transition-state theory on rev-vdW-DF2//r2SCAN+rVV10 (no better than guessing on published processes) predicts that the initial uptake of tetrakis(dimethylamido)hafnium after the inhibitor benzotriazole (100 Pa; a layer with a one-molecule gap in each cell wherever it stays) on bare Cu(111) vs. a-SiO2 (4.1 OH/nm²) (precursor partial pressure 10 Pa) (remark: this method missed its lab check on sticking probabilities; first steps on ideal surfaces, not a film's selectivity; one patch of a glass that a learned potential made; the limits are for a further step that takes 1 s or no time; the slab has a lower form; this approach missed its lab check on selectivity; uptake on Cu(111) may be too high; uptake on SiO2 may be too low) has a lower limit of log10 of the uptake rate on Cu(111) over that on SiO2 (150 °C) of -22.8, a lower limit of log10 of the uptake rate on Cu(111) over that on SiO2 (250 °C) of -20.2, a lower limit of log10 of the uptake rate on Cu(111) over that on SiO2 (350 °C) of -18.4, a upper limit of log10 of the uptake rate on Cu(111) over that on SiO2 (150 °C) of -18.8, a upper limit of log10 of the uptake rate on Cu(111) over that on SiO2 (250 °C) of -15.1 and a upper limit of log10 of the uptake rate on Cu(111) over that on SiO2 (350 °C) of -13.0.